DFT results

r²SCAN+U+rVV10 run on Tl3Fe3O2Cl8 (Fmm2) (remark: the magnetic order is undecided) finished: largest atom-resolved magnetic moment = 3.59 μ_B, saturation magnetization = 0.14 T, energetic preference for ferromagnetism over the lowest-lying alternative ordering = -190 meV per magnetic atom
DFT-r2SCAN run on Ta3LaO9 (P-3m1, trigonal) finished: computed Eg^dir = 2.91 eV
DFT-r2SCAN run on Fe2ScCa2Si3 (Cmcm, orthorhombic) finished: mean atomic volume = 18.9 Å³ per atom
HSE06+D3 run on CrCs2P2 (P-1, triclinic) finished: mean atomic volume = 31.2 Å³ per atom
DFT-HSE06 run on AgLiO (I4/mmm, tetragonal) finished: computed band gap Eg = 2.42 eV
DFT-r2SCAN run on Os3Rb2O13 (C2, monoclinic) finished: mean atomic volume = 20.0 Å³ per atom
r²SCAN+rVV10 run on AlLi5S4 (P2_1/m, monoclinic) finished: total magnetic moment per atom = 0.00 μB per atom
DFT-r2SCAN run on RhSr3O6 (R-3c, rhombohedral) finished: ρ = 5.05 g/cm^3, ΔE vs. competing phases = 7 meV atom⁻¹, cohesive energy of the solid = 4.96 eV per atom
r²SCAN+rVV10 run on SnBaS2 (C2/c, monoclinic) finished: total magnetic moment per atom = 0.00 μB per atom
r²SCAN+rVV10 run on CuAg3F6 (P2_1/c, monoclinic) finished: total magnetic moment per atom = 0.20 μB per atom
r²SCAN+U run on Co2MnFe2TiO8 (C2/m) finished: mean atomic volume = 11.0 Å³ per atom
DFT-r2SCAN run on VNa3O4 (I-42m, tetragonal) finished: ρ = 2.59 g/cm^3, cohesive energy of the solid = 4.73 eV per atom [experiment: VNa3O4 (cubic): density = 2.722 g/cm³]